First-principles data

crystal	symmetry	case	theory	longest Pt bond length in the first coordination shell [Å]	out-of-plane strain ε_⊥ for the (100) orientation [%]
PtPdNi2Si4	Pm	+2% biaxial strain in the (100) plane	DFT (PBE)	2.896	-1.532